Calculated properties

Sc₅GaN₆ [C2/m, monoclinic], (010) surface, 9.4 Å film | DFT-r2SCAN | EA 2.36 eV
Nb2Pd [P4/nmm] | MGGAC | near-Fermi-level density of states (DOS, window half-width ≈ 0.4 eV) 0.797 states/eV per atom
thortveitite-type In2Ge2O7 [C2/m], Ir substituting for In, 1 in 6 | DFT-HSE06 (remark: doubtful) | theoretical largest energy gap near the Fermi level 1.916 eV; vs experiment: undoped In2Ge2O7 (C2/m): band gap = 4.43 eV
Pt4ZnAu3 [Fmm2] | DFT-r2SCAN | enthalpy of formation -0.09 eV per atom